F-decorated (101̄2)[12̄10] symmetric tilt grain boundary in hcp Ru, boundary loaded with 1.46 solute atoms per nm² by PBEsol (remark: the same calculation in r2SCAN missed its lab check) -> segregation energy at the most stable site, relative to the most stable site in bulk Ru (negative = bound) -1.17 eV